{"compound": "Rh2PdB2", "space_group": "Cc", "method": "DFT (r2SCAN)", "plasma energy [eV]": 3.48, "r.m.s. Fermi speed [×10⁵ m/s]": 4.16, "resistivity–mean free path product (ρλ) [×10⁻¹⁶ Ω m²]": 18.6, "plasma frequency along the direction where it is lowest [eV]": 3.16, "ωp,max [eV]": 3.77, "ρλ along the most favorable axis [×10⁻¹⁶ Ω m²]": 14.8}
{"compound": "La3Ag2Zn", "space_group": "P4/mmm", "method": "DFT (r2SCAN)", "plasma energy [eV]": 3.93, "r.m.s. Fermi speed [×10⁵ m/s]": 4.78, "resistivity–mean free path product (ρλ) [×10⁻¹⁶ Ω m²]": 16.6, "plasma frequency along the direction where it is lowest [eV]": 3.03, "ωp,max [eV]": 4.31, "ρλ along the most favorable axis [×10⁻¹⁶ Ω m²]": 14.6}
{"compound": "NiZr4S8 (nickel zirconium sulfide)", "space_group": "C2/m, no. 12", "method": "DFT (r2SCAN)", "plasma energy [eV]": 1.35, "r.m.s. Fermi speed [×10⁵ m/s]": 2.21, "resistivity–mean free path product (ρλ) [×10⁻¹⁶ Ω m²]": 66.3, "plasma frequency along the direction where it is lowest [eV]": 1.13, "ωp,max [eV]": 1.58, "ρλ along the most favorable axis [×10⁻¹⁶ Ω m²]": 46.4}
{"compound": "Mo2SrSi2C", "space_group": "P4/mmm, no. 123", "method": "DFT (r2SCAN)", "plasma energy [eV]": 3.55, "r.m.s. Fermi speed [×10⁵ m/s]": 4.48, "resistivity–mean free path product (ρλ) [×10⁻¹⁶ Ω m²]": 18.1, "plasma frequency along the direction where it is lowest [eV]": 2.41, "ωp,max [eV]": 4.01, "ρλ along the most favorable axis [×10⁻¹⁶ Ω m²]": 13.9}